Simulation summary

ScPt2 (I41/amd, tetragonal) by r2SCAN -> shear modulus 83.0 GPa, Young's modulus 217 GPa, Poisson ratio 0.31, density 14.8 g/cm³, hydrostatic bulk modulus 188 GPa, universal anisotropy index 0.21
Y5Co2Zn (I4/mcm, tetragonal) by r2SCAN -> shear modulus 15.5 GPa, Young's modulus 42.4 GPa, Poisson ratio 0.37, density 5.42 g/cm³, hydrostatic bulk modulus 52.0 GPa, universal anisotropy index 1.6
ordered Sr0.75Ca0.25 (P4/mmm, tetragonal) by r2SCAN -> shear modulus 5.7 GPa, Young's modulus 15.0 GPa, Poisson ratio 0.30, density 2.36 g/cm³, hydrostatic bulk modulus 12.7 GPa, universal anisotropy index 2.3
BiIr4S8 (C2/m, monoclinic) by r2SCAN -> shear modulus 63.6 GPa, Young's modulus 162 GPa, Poisson ratio 0.28, density 8.65 g/cm³, hydrostatic bulk modulus 117 GPa, universal anisotropy index 0.54
SrIrSn2Ge (I4mm, tetragonal) by r2SCAN -> shear modulus 33.0 GPa, Young's modulus 86.5 GPa, Poisson ratio 0.31, density 8.20 g/cm³, hydrostatic bulk modulus 76.9 GPa, universal anisotropy index 0.05
Ba2Ta5O9 (P4/mmm) by r2SCAN -> shear modulus 126 GPa, Young's modulus 315 GPa, Poisson ratio 0.25, density 10.4 g/cm³, hydrostatic bulk modulus 206 GPa, universal anisotropy index 0.20
Sr3LaV4O12 (I4/m) by r2SCAN+U -> shear modulus 112 GPa, Young's modulus 279 GPa, Poisson ratio 0.25, density 5.72 g/cm³, hydrostatic bulk modulus 187 GPa, universal anisotropy index 0.02
La3Cu4Al4 (I-43m) by r2SCAN -> shear modulus 30.2 GPa, Young's modulus 80.1 GPa, Poisson ratio 0.32, density 5.68 g/cm³, hydrostatic bulk modulus 76.1 GPa, universal anisotropy index 0.72
ErAl3 (R-3m, rhombohedral) by r2SCAN -> shear modulus 67.9 GPa, Young's modulus 160 GPa, Poisson ratio 0.18, density 5.51 g/cm³, hydrostatic bulk modulus 83.6 GPa, universal anisotropy index 0.11 [measured: ErAl3 (Pm-3m): density = 5.498 g/cm³ (X-ray density)]
CuNi2AsO6 (R3, rhombohedral) by r2SCAN+U -> shear modulus 90.4 GPa, Young's modulus 235 GPa, Poisson ratio 0.30, density 6.11 g/cm³, hydrostatic bulk modulus 196 GPa, universal anisotropy index 0.13
RbNa2Fe3(P2O7)2Cl (C2/c, monoclinic) by r2SCAN+U -> shear modulus 37.0 GPa, Young's modulus 92.9 GPa, Poisson ratio 0.26, density 3.49 g/cm³, hydrostatic bulk modulus 61.0 GPa, universal anisotropy index 0.50
Ti6AuAl5 (P2/m, monoclinic) by r2SCAN -> shear modulus 76.8 GPa, Young's modulus 190 GPa, Poisson ratio 0.24, density 5.28 g/cm³, hydrostatic bulk modulus 122 GPa, universal anisotropy index 0.93
ordered V3Ge0.5Si0.5 (Pm-3, cubic) by r2SCAN -> shear modulus 84.4 GPa, Young's modulus 222 GPa, Poisson ratio 0.32, density 6.48 g/cm³, hydrostatic bulk modulus 201 GPa, universal anisotropy index 0.13
clinopyroxene LiFeSi2O6 (C2/c, monoclinic) by r2SCAN+U -> shear modulus 66.0 GPa, Young's modulus 167 GPa, Poisson ratio 0.27, density 3.41 g/cm³, hydrostatic bulk modulus 117 GPa, universal anisotropy index 0.63
TaRu6Al5 (Cmmm, orthorhombic) by r2SCAN -> shear modulus 122 GPa, Young's modulus 311 GPa, Poisson ratio 0.28, density 9.32 g/cm³, hydrostatic bulk modulus 232 GPa, universal anisotropy index 0.03
Cu3NiF6 (P-1, triclinic) by r2SCAN+U -> shear modulus 13.1 GPa, Young's modulus 35.5 GPa, Poisson ratio 0.36, density 4.44 g/cm³, hydrostatic bulk modulus 22.9 GPa, universal anisotropy index 4.9
Ba2MnO3F (P4/nmm, tetragonal) by r2SCAN+U -> shear modulus 42.2 GPa, Young's modulus 110 GPa, Poisson ratio 0.31, density 5.97 g/cm³, hydrostatic bulk modulus 94.0 GPa, universal anisotropy index 0.53
CoNi7Cu4 (P-3m1, trigonal) by r2SCAN -> shear modulus 85.0 GPa, Young's modulus 223 GPa, Poisson ratio 0.31, density 9.28 g/cm³, hydrostatic bulk modulus 197 GPa, universal anisotropy index 1.3
Sr3SmRhO6 (R-3c, rhombohedral) by r2SCAN -> shear modulus 62.8 GPa, Young's modulus 160 GPa, Poisson ratio 0.27, density 6.38 g/cm³, hydrostatic bulk modulus 115 GPa, universal anisotropy index 0.37
LaFeSn2 (P-1) by r2SCAN -> shear modulus 28.9 GPa, Young's modulus 75.9 GPa, Poisson ratio 0.31, density 7.17 g/cm³, hydrostatic bulk modulus 66.8 GPa, universal anisotropy index 0.80
Sr2Ir4GaSn3 (P-4m2, tetragonal) by r2SCAN -> shear modulus 37.4 GPa, Young's modulus 101 GPa, Poisson ratio 0.36, density 10.6 g/cm³, hydrostatic bulk modulus 117 GPa, universal anisotropy index 0.10
MgCN2 (P63/mmc) by r2SCAN -> shear modulus 30.4 GPa, Young's modulus 83.2 GPa, Poisson ratio 0.37, density 2.46 g/cm³, hydrostatic bulk modulus 96.5 GPa, universal anisotropy index 18
B1 DyAs by r2SCAN -> shear modulus 59.5 GPa, Young's modulus 144 GPa, Poisson ratio 0.21, density 8.07 g/cm³, hydrostatic bulk modulus 83.8 GPa, universal anisotropy index 0.50
K2TiF6 (P-3m1, trigonal) by r2SCAN -> shear modulus 17.0 GPa, Young's modulus 43.7 GPa, Poisson ratio 0.29, density 3.08 g/cm³, hydrostatic bulk modulus 33.7 GPa, universal anisotropy index 0.43 [measured: density = 3.012 g/cm³ (relative density)]
C15 CaPt2 by r2SCAN -> shear modulus 64.3 GPa, Young's modulus 169 GPa, Poisson ratio 0.31, density 12.8 g/cm³, hydrostatic bulk modulus 148 GPa, universal anisotropy index 0.24
ZrIrPdZn (I-4m2) by r2SCAN -> shear modulus 67.2 GPa, Young's modulus 180 GPa, Poisson ratio 0.34, density 11.9 g/cm³, hydrostatic bulk modulus 188 GPa, universal anisotropy index 0.98
Hf2Zn3Ga (Fmmm) by r2SCAN -> shear modulus 86.1 GPa, Young's modulus 210 GPa, Poisson ratio 0.22, density 10.4 g/cm³, hydrostatic bulk modulus 126 GPa, universal anisotropy index 0.15
MnZn6Ga2 (C2/m, monoclinic) by r2SCAN -> shear modulus 27.7 GPa, Young's modulus 74.7 GPa, Poisson ratio 0.35, density 7.42 g/cm³, hydrostatic bulk modulus 82.4 GPa, universal anisotropy index 1.2
Nb4W3Rh (Pmmm) by r2SCAN -> shear modulus 89.3 GPa, Young's modulus 238 GPa, Poisson ratio 0.33, density 12.8 g/cm³, hydrostatic bulk modulus 240 GPa, universal anisotropy index 0.21
CaSn(CO3)2 (R-3) by r2SCAN -> shear modulus 24.8 GPa, Young's modulus 67.3 GPa, Poisson ratio 0.35, density 3.52 g/cm³, hydrostatic bulk modulus 72.5 GPa, universal anisotropy index 2.1
Sc3Te2Se2 (C2/m, monoclinic) by r2SCAN+rVV10 -> shear modulus 37.3 GPa, Young's modulus 91.8 GPa, Poisson ratio 0.23, density 5.19 g/cm³, hydrostatic bulk modulus 56.7 GPa, universal anisotropy index 0.41
C6O2F4 (P21/c) by r2SCAN+rVV10 -> shear modulus 5.7 GPa, Young's modulus 15.0 GPa, Poisson ratio 0.33, density 2.17 g/cm³, hydrostatic bulk modulus 14.8 GPa, universal anisotropy index 2.0